First-principles data

GaN, W atom occupying a Ga lattice site (W(Ga)), charge +1, spin 1, about C3v symmetry, nucleus: Ga with 4 N at 1.93 to 1.99 Å, 3.16 Å from the atom with the most spin, mean of 3 alike | PBEsol on HSE06 geometries | nuclear quadrupole coupling constant (NQCC) of gallium-69: 16.2 MHz | local spin population from Voronoi analysis: 0.017 electrons